LDA gives TaSiC2 (#186) (remark: doubtful: it includes the strain energy of another functional's geometry) a formation energy from the elements of 0.10 eV/atom.

PBE predicts that orthorhombic TiNiSi (#62) ([010] axis strained uniaxially by -1.5%) has a DOS within ~0.4 eV of EF of 0.548 states/eV per atom, a strain energy Es of 1.830 meV per atom and a uniaxial stress (tension positive) of -2.807 GPa.

WC gives Mo2N (#141) a DOS within ~0.2 eV of EF of 0.676 states/eV per atom.

r2SCAN gives W2Ag (Cmmm) a formation energy from the elements of 0.61 eV/atom.

GFN1-xTB (tight binding) predicts that WMoS3Se (#8) (remark: doubtful: it relaxed to a cell whose proportions differ from the given one's by over 8%) has a calculated direct gap Eg,dir of 1.312 eV.

PBEsol predicts that Ta2GeTe (#44) (under biaxial strain of +3% in the (010) plane, other dimensions fixed) has a DOS within ~0.2 eV of EF of 0.265 states/eV per atom, an average Fermi velocity of 3.754 10⁵ m/s, a strain energy Es of 34.55 meV per atom and an average in-plane normal stress (+ tensile, − compressive) of 9.133 GPa.

PET-OMat-S+D3(BJ) (machine-learned potential) predicts that Ba2ZrSnO6 (#123) ((001) in-plane biaxial strain of +0.5%) has a strain energy Es of 0.692 meV per atom and an average in-plane normal stress (+ tensile, − compressive) of 1.504 GPa.

PET-OMAD-S (machine-learned potential) predicts that TiTaRe2 (Pmmm) (-1% biaxial strain in the (010) plane) has a volume of 15.2 Å^3/atom.

GFN1-xTB (tight binding) gives HfTi3O8 (#12) ([001] axis strained uniaxially by -0.8%) a volume of 9.7 Å^3/atom.

PET-MAD-S 1.6 (machine-learned potential) predicts that NbW2Ge6 (#21) has a bulk modulus B0 of 159 GPa.

PBEsol predicts that MgZnGeO4 (Imma) (+1% uniaxial strain along [100]) has a volume of 10.6 Å^3/atom.

PBEsol predicts that In3PAsSb (#156) (remark: doubtful) has a VRH shear modulus G of 21.43 GPa, an aggregate Young's modulus Y (VRH) of 56.60 GPa, a C11 of 82.35 GPa, a C12 of 43.03 GPa, a C13 of 30.64 GPa and a C33 of 100.4 GPa.

LDA predicts that rock-salt SrS (Fm-3m) has an ε∞ (isotropic average) of 4.901, a zero-frequency electronic refractive index (directional average) of 2.214 and a linear birefringence (e-ray index minus o-ray index) of 0.000. As measured, it has an electronic permittivity of 4.4 (rock-salt) and a refractive index of 2.11 (at 590 nm).

PET-OMat-S (machine-learned potential) predicts that Pd4GeSi3 (#36) has a volume of 15.5 Å^3/atom.

PBE+D3(BJ) gives cassiterite (SnO2) ((001) in-plane biaxial strain of +2%) (remark: without LO-TO splitting) a top zone-centre optical mode of 673 cm⁻¹. Experiment gives unstrained SnO2 (rutile, P42/mnm) a highest zone-centre phonon of 776 cm⁻¹ (single crystal, B2g, Raman).

HSE06@PBE gives a sheet of Sb2S3 (under an in-plane biaxial strain of +1.5%) a calculated direct gap Eg,dir of 1.860 eV.